Calculations on CuSe [Cmcm] (r2SCAN structure, axes a < b < c) with LAK + Boltzmann transport with a constant relaxation time (remark: the same calculation in r2SCAN missed its lab check on Hall coefficients for a constant mean free path; a component's sign depends on the scattering that is assumed; so anisotropic that a polycrystal's value can lie far from the mean) yield an ordinary Hall coefficient R$_0$ at 295 K in a weak field parallel to a (negative for electron-like carriers) of 0.142 ×10⁻¹⁰ m³/C, a low-field ordinary Hall constant at 295 K for a field applied along the b direction (positive if hole-like) of 6.56 ×10⁻¹⁰ m³/C, a low-field ordinary Hall coefficient R$_H$ at 295 K for B ∥ c of 7.79 ×10⁻¹⁰ m³/C and an ordinary Hall coefficient R$_0$ in the weak-field limit at 295 K, averaged over directions (negative for electron-like carriers) of 4.83 ×10⁻¹⁰ m³/C.

Calculations on the fourth intermediate in the aqueous cleavage of the Si-N bond of Si(NHSiH3)(NH2)2-NH2 (a cluster model of silicon nitride) by H3PO4 (3 further explicit waters, etchant at 1 mol/L, associative path; at this point: adduct) with B3LYP-D4/C-PCM yield a distance between the central Si and the leaving N of 1.988 angstrom.

With harmonic transition-state theory on optB88-vdW//rev-vdW-DF2, we obtain for the reaction AlCpI* → AlI* + (Cp)* on Al/Rh-terminated RhAl(110) (remark: the same calculation in rev-vdW-DF2 missed its lab check on barriers) a lg(k$_{fwd}$/s⁻¹) at 200 °C of 11.0, a lg(k$_{fwd}$/s⁻¹) at 300 °C of 11.4, a lg(k$_{fwd}$/s⁻¹) at 400 °C of 11.7 and a log10(k$_{rev}$/s⁻¹) at 300 °C, per site at unit coverages of 10.5.

Calculations on a surface Mo atom (bonded to H and 10 Mo, and to C of the adsorbate; level with the adsorbate-free surface's top heavy atom) beside reacted AlEt3 (split into C4H10Al (on Mo) and C2H5 (on Mo)) on pristine Mo(110) (coverage 0.89 × 10¹⁴ cm⁻²) with PBEsol ΔSCF on r2SCAN+rVV10 geometries (remark: its lab check passed, but had no case like this; other products may be lower) yield a binding energy of the Mo 3d5/2 photoemission line (zero at the Fermi level, calibrated using one measured line) of 227.75 eV and a Mo 3d5/2 chemical shift referenced to the substrate's own Mo 3d5/2 line of -0.15 eV.